First-principles data

D024 HfPt3 in P63/mmc by DFT (r2SCAN) => electronic DOS at the Fermi energy 0.089 per eV per atom
LaFe2B2 in I4/mmm by DFT (r2SCAN) => electronic DOS at the Fermi energy 0.45 per eV per atom
monoclinic Ca$_{6}$IrAu$_{2}$ in P2$_{1}$/c, monoclinic by DFT (r2SCAN) => electronic DOS at the Fermi energy 0.47 per eV per atom
Co5PtAl6 in Cmmm by DFT (r2SCAN) => electronic DOS at the Fermi energy 0.21 per eV per atom
Mn3PaSe6 in R3 by DFT (r2SCAN) => electronic DOS at the Fermi energy 0.38 per eV per atom
cubic CaLaPtCu in F-43m, cubic by DFT (r2SCAN) => electronic DOS at the Fermi energy 0.64 per eV per atom
tetragonal CaRhAs in I4$_{1}$md, tetragonal by DFT (r2SCAN) => electronic DOS at the Fermi energy 0.51 per eV per atom
trigonal Co$_{2}$Pd in P-3m1, trigonal by DFT (r2SCAN) => electronic DOS at the Fermi energy 0.79 per eV per atom
monoclinic Rh$_{2}$Pt$_{4}$Sb in C2/m, monoclinic by DFT (r2SCAN) => electronic DOS at the Fermi energy 1.03 per eV per atom
SrMgNi2In4 in Amm2 by DFT (r2SCAN) => electronic DOS at the Fermi energy 0.39 per eV per atom
Nb5B2S2 in Cmce by DFT (r2SCAN) => electronic DOS at the Fermi energy 0.49 per eV per atom
orthorhombic SrAgZn$_{2}$ in Pmn2$_{1}$, orthorhombic by DFT (r2SCAN) => electronic DOS at the Fermi energy 0.43 per eV per atom
cubic TbNi4Cd in F-43m by DFT (r2SCAN) => electronic DOS at the Fermi energy 0.49 per eV per atom
orthorhombic BaCaSi$_{2}$ in Pmc2$_{1}$, orthorhombic by DFT (r2SCAN) => electronic DOS at the Fermi energy 0.36 per eV per atom
orthorhombic Mg$_{4}$BiSbN in Cmcm, orthorhombic by DFT (r2SCAN) => electronic DOS at the Fermi energy 0.39 per eV per atom
Zn2GeAs3 in Cc by DFT (r2SCAN) => electronic DOS at the Fermi energy 0.36 per eV per atom